NaLi2RuF6 (R3) by r²SCAN → nearest neighbours (Li–F) 1.89 Å, nearest neighbours (Ru–F) 1.99 Å, nearest neighbours (Na–F) 2.19 Å